Calculated properties

a mean-field microkinetic model on RPBE//rev-vdW-DF2 (worse than guessing on published processes) run on cobalt thermal ALD on the Co(0001) surface by alternating Co(CO)3(NO) and N2O pulses, doses: 10 Pa for 2 s then 100 Pa for 10 s, with 5 s purges (remark: this model missed its lab check; the model has no sink for the precursor's carbon, so any that stays limits growth) finished: minimum temperature of the ALD window, scanned from 50 to 400 °C = 75 °C
a mean-field microkinetic model on r²SCAN+rVV10//rev-vdW-DF2 (worse than guessing on published processes) run on Rh(100) surface under thermal ALD of Rh with [RhCl(PF3)2]2 and CH3OH supplied in turn, doses: 10 Pa for 2 s then 100 Pa for 10 s, with 5 s purges (remark: this model missed its lab check; the window has gaps) finished: minimum temperature of the ALD window, scanned from 50 to 400 °C = 150 °C, ALD window upper limit (scan range 50–400 °C) = 350 °C
a mean-field microkinetic model on optB88-vdW//rev-vdW-DF2 (worse than guessing on published processes) run on thermal ALD of Ir on Ir(100) from Ir(hfac)(CO)2, then H2O, doses: 10 Pa for 2 s then 100 Pa for 10 s, with 5 s purges, hfac: hexafluoroacetylacetonate (remark: this model missed its lab check; the model has no sink for the precursor's carbon, so any that stays limits growth) finished: minimum temperature of the ALD window, scanned from 50 to 400 °C = 150 °C
a mean-field microkinetic model on optB88-vdW//rev-vdW-DF2 (worse than guessing on published processes) run on thermal MoOCl4–Si2Cl6–H2 ABC ALD cycle for MoSi2 on the Mo/Si-terminated (110) face of tetragonal MoSi2, doses: 10 Pa for 2 s then 100 Pa for 10 s then 100 Pa for 10 s, with 5 s purges (remark: this model missed its lab check; some by-products' volatility is assumed; a dose's limit may be the assumed depth at some temperatures) finished: minimum temperature of the ALD window, scanned from 50 to 400 °C = 375 °C, ALD window upper limit (scan range 50–400 °C) = 400 °C
a mean-field microkinetic model on r²SCAN+rVV10//rev-vdW-DF2 (worse than guessing on published processes) run on nickel thermal ALD on the Ni(111) surface by alternating NiCl2 and HCHO pulses, doses: 10 Pa for 2 s then 100 Pa for 10 s, with 5 s purges (remark: this model missed its lab check; growth may be false or begin too cold, as the functionals may put it too far downhill; saturation is unsure, as dense layers rebuild the surface) finished: minimum temperature of the ALD window, scanned from 50 to 400 °C = 300 °C, ALD window upper limit (scan range 50–400 °C) = 375 °C
a mean-field microkinetic model on optB88-vdW//rev-vdW-DF2 (worse than guessing on published processes) run on thermal ALD of Mo on Mo(111) using CpMo(CO)2(η3-C3H5) followed by O2, doses: 10 Pa for 2 s then 100 Pa for 10 s, with 5 s purges (remark: this model missed its lab check; the growth of metal is probably false, as such processes give oxides; the precursor already loosens a ligand as it lands; the model has no sink for the precursor's carbon, so any that stays limits growth; saturation is unsure, as dense layers rebuild the surface) finished: minimum temperature of the ALD window, scanned from 50 to 400 °C = 350 °C
a mean-field microkinetic model on rev-vdW-DF2 (worse than guessing on published processes) run on thermal ALD of W on W(110) from WH2Cp2, then O2, then H2, doses: 10 Pa for 2 s then 100 Pa for 10 s then 100 Pa for 10 s, with 5 s purges (remark: this model missed its lab check; the precursor already loosens a ligand as it lands; the model has no sink for the precursor's carbon, so any that stays limits growth; saturation is unsure, as dense layers rebuild the surface; rests on which adsorbates are assumed to crowd each other; the precursor may go on decomposing, so the real window may end far lower; the film may be impure) finished: minimum temperature of the ALD window, scanned from 50 to 400 °C = 300 °C